Calculated properties

When ZrNBr (space group Pmmn) is calculated with GLLB-SC (remark: doubtful), the electron effective mass is 0.59 m_0.
When H substituting for O (site 1 of 3) in Sn3GeO8 (space group Immm) (1 in 16) is calculated with SevenNet-l3i5 (machine-learned potential), the substitution energy is 3.76 eV.
When epsilon-Fe(10-10) surface (thickness t = 8.5 Å) is calculated with GGA-PBE (remark: doubtful), the DOS near EF (about ±0.2 eV) is 1.942 states/eV per atom.
We ran GGA-PBEsol on substitutional Sb on the Si site (site 1 of 2) in GeSi3O8 (space group No. 65) (1/6 substitution) (remark: doubtful) and found that its net spin magnetisation per cell is 0.250 Bohr magnetons and its largest atomic spin magnetic moment is 0.042 Bohr magnetons.